* a-InZnO (In:Zn = 1:5), In atom (neighbours O at 2.08, 2.12, 2.15, 2.17, 2.33 and 2.46 Å; nearest metal Zn at 2.97 Å; 5.21 Å from the defect) at an O vacancy (charge +1; the missing O was bonded to 4 Zn; nearest metals Zn at 1.8 Å, Zn at 1.9 Å, Zn at 2.0 Å, Zn at 2.5 Å and Zn at 3.2 Å): HSE06 on r²SCAN geometries (remark: not checked against measurements; a learned potential made the glass; this method's Ga and In couplings were 30 to 70% too small in two measured radicals; the isotropic part lacks core polarization; this form is never the stable one in HSE06) isotropic ¹¹⁵In hyperfine coupling 19.4 MHz, principal ¹¹⁵In hyperfine value (smallest in size) 17.1 MHz, principal ¹¹⁵In hyperfine value (middle in size) 17.3 MHz, principal ¹¹⁵In hyperfine value (largest in size) 23.7 MHz
* wz-AlN:Ca,Si with 16.7% Ca and 16.7% Si as percentages of all cation sites, (0001) film, +3% biaxial strain, one Al$_{32}$Ca$_8$Si$_8$N$_{48}$ SQS: r²SCAN (remark: the same calculation in r2SCAN+rVV10 missed its lab check) electromechanical coupling kt² 9.8 %
* DEA reaction of an isolated Al(O$_2$CH) molecule yielding Al⁻ and neutral O$_2$CH: CCSD(T)//ωB97X-D3(BJ) (remark: not checked against measurements) thermochemical threshold energy at 0 K 5.08 eV
* activated complex of the insertion SiCl(CH$_3$)$_3$(g) + SiCl$_2$(g) → CH$_3$SiCl(CH$_3$)SiCl$_2$CH$_3$(g), reaction path with 2S+1 = 1: ωB97X-D3(BJ) Si-C distance (breaking bond) 2.23 Å, Si-C Mayer bond order (breaking bond) 0.49, Si-Si distance (forming bond) 2.32 Å, Si-Si Mayer bond order (forming bond) 0.83, Si-C distance (forming bond) 2.10 Å, Si-C Mayer bond order (forming bond) 0.69
* Al (Fm-3m), free-standing 0.45 nm diameter [111] nanowire, 7 atoms per repeat: RPBE on rescaled r²SCAN geometries density of states at the Fermi level 0.227 states/(eV atom)
* production of NCO⁻ plus P(NCO)$_2$ by dissociative attachment of a free electron to vapor-phase P(NCO)$_3$: ωB97M-V//ωB97X-D3(BJ) (remark: not checked against measurements) thermochemical threshold energy at 0 K 0.17 eV
* amorphous Al$_2$O$_3$ surface with an OH density of 7.2 nm⁻², Mo(CO)6 adsorbed on a full inhibitor layer of 1,2,4-triazole (bound by triazole + OH* → C2H2N3* + H2O; 2.7 per nm²), less one molecule per cell,, 1.11 nm² supercell: r²SCAN+rVV10 (remark: not checked against measurements; one patch of a glass that a learned potential made; the slab has a lower form) molecular adsorption energy (negative if bound) -0.65 eV
* diamond cubic Si (Fd-3m), interstitial Ti, net spin 2 μB at charge +2 and 3 μB at charge +1: HSE (remark: this level is far from its measurements) transition level above valence band (+2/+1) 0.13 eV, transition level below conduction band (+2/+1) 1.01 eV; vs experiment: Si (Fd-3m): defect level above the valence band 0.27 eV (for Ti, double donor +/++, interstitial), defect level above the valence band 0.29 eV (for Ti, double donor, interstitial Ti)
* cubic Y2O3 (Ia-3), Cu on Y's site, on the 8a site with 6 O neighbours at a mean 2.28 Å: G0W0 from r²SCAN + r²SCAN relaxation energies (remark: less sure for a partly filled d or f shell; the host's gap may be too narrow; not converged with the cell's size; not checked against measurements) transition level above valence band (-1/-2) 3.74 eV
* wurtzite InN, point defect Ni$_{In}$: r²SCAN Bader charge of the Ni atom (defect charge +3) 0.82 e, Bader charge of the Ni atom (defect charge 0) 1.21 e
* Cu(111) with adsorbed AlCl2: rev-vdW-DF2 (remark: this method missed its lab check) formation energy (against Al(s), HCl(g) and H2(g)) -3.05 eV
* an antiparallel bilayer of SnS2 with its upper layer shifted 1/6 of the cell's long diagonal from AbC CbA stacking, at -4% biaxial strain, sites lettered from the bottom, anions in capitals, AbC AcB is at 1/3: r²SCAN+rVV10 (remark: not checked against measurements) energy relative to AbC AcB stacking 39.06 meV per unit cell, interlayer spacing between the facing atomic planes 3.481 Å, electrostatic potential step (vacuum above minus below) -0.3 mV
* NiSi$_2$ (021) surface, CaF₂ structure, non-reconstructed, cut off-axis from (111), complete Si–Ni–Si sandwich atop each terrace, step-edge termination of minimum PBEsol energy midway between the Si-rich and Ni-rich limits, fewest neighbors on Si (6), 1 more Si per edge repeat than bulk and terraces account for: LDA on rescaled PBEsol geometries (remark: not checked against measurements) surface energy (chemical potentials midway between the pure elements' limits) 1.59 J/m2
* wurtzite GaN, V$_{Ga}$–H$_{i}$ center, charge +1, spin 3/2, about Cs symmetry, nucleus: Ga with 4 N at 1.93 to 1.94 Å, 1.94 Å from the atom with the most spin, mean of 2 alike, the lower in isotropic coupling's size of 2 such: PBEsol on HSE06 geometries (remark: a state with opposed spins is lower; the ground state is unsure) quadrupole coupling eQVzz/h of ⁶⁹Ga 8.60 MHz, net spin on the atom (in its Voronoi cell) 0.000 electrons
* 4-cation-layer rutile (P42/mnm) TiO$_2$(110) slab in vacuum, 2×1 lateral supercell (A = 38 Å²), top and bottom surfaces each carrying 5 H$_2$O: r²SCAN+rVV10 (remark: not checked against measurements; these methods wrongly put other TiO2 phases below rutile) energy relative to the bulk rutile (P42/mnm) phase and free H2O at 0 K -287.0 meV per cation
* gaseous Cu2(iPr-amd)2 in the saturated vapor over solid Cu2(iPr-amd)2, molecular solid crystallizing in C2/c, primitive cell containing 4 formula units: r²SCAN+rVV10//rev-vdW-DF2 (remark: the same calculation in rev-vdW-DF2 missed its lab check on differences between like compounds; melting and decomposition are ignored; a very soft mode may overstate the entropy and pressure) mole fraction (at the temperature where the vapor pressure is 1 Torr) 1
* reaction Rh(MeCp)* + H* → Rh* + MeCpH* on Rh(211), MeCpH: 1-methylcyclopentadiene: r²SCAN+rVV10//rev-vdW-DF2 (remark: the same calculation in rev-vdW-DF2 missed its lab check; the saddle is only one stage's, and another may be higher; the barrier may be too low, as DFT didn't follow the whole path; DFT didn't follow the whole path; the slab's lower magnetic state isn't used) activation barrier from the separately adsorbed reactants 1.55 eV
* 4H-SiC (P63mc), B on C's site next to O on C's site, in its lowest form at each charge: HSE (remark: not checked against measurements) relaxation volume (charge 0) 6.3 Å³, slope of the formation energy with tensile biaxial strain in the (001) plane (charge 0) -227 meV/%, slope of the formation energy with tensile strain under uniaxial stress along [100] (charge 0, minimum over orientations) -130 meV/%, slope of the formation energy with tensile strain under uniaxial stress along [100] (charge 0, maximum over orientations) -9 meV/%
* layered hexagonal (held flat) ZnO with Mg on 33.3% of the cation sites, clamped to the wurtzite phase's (0001) plane at -1% biaxial strain, one quasi-random Zn32Mg16O48 cell: r²SCAN (remark: not checked against measurements) lattice constant a 3.215 Å, lattice constant c 4.813 Å
* InGaZnO$_4$ with an amorphous structure, O atom (bonded to 1 In and 2 Ga; 2.94 Å from the defect) at an O vacancy holding two H (charge 0; as two H on metals; the missing O was bonded to 1 In and 2 Ga; nearest metals Ga at 2.0 Å, Ga at 2.0 Å, In at 2.4 Å, Zn at 2.9 Å and Zn at 3.0 Å): HSE06 on r²SCAN geometries (remark: such values missed their lab check; a learned potential made the glass) quadrupole coupling C_Q of ¹⁷O 5.90 MHz
* unsupported (110) nanosheet comprising 5 cationic layers of c-HfO$_2$ (Fm-3m), clean slab with symmetry constraints: r²SCAN+rVV10 (remark: not checked against measurements; keeps its phase only while its symmetry is held; the k-mesh can miss a band edge) electron affinity (from the bulk band edge, mean of both faces) 1.32 eV
* chlorine-transfer step Cp2ScCl* + AlI$_3$* → Cp2Sc* + AlClI$_3$* on Al$_3$Sc(111) with Al/Sc termination: RPBE//rev-vdW-DF2 (remark: further bonds break past the saddle) activation barrier from the separately adsorbed reactants 1.04 eV
* C$_2$H$_2$* dissociation to 2 CH* on the Si termination of CoSi$_2$(111): optB88-vdW//rev-vdW-DF2 (remark: not checked against measurements) reaction energy (each species adsorbed separately) 1.86 eV
* an O vacancy in amorphous In-Ga oxide (In:Ga = 1:2), 180-atom sample no. 4, Fermi level at the conduction band minimum, against ½O2: DD-PBE0 (remark: a learned potential made the glass; not checked against measurements) formation energy at the most stable site (charge 0) 2.77 eV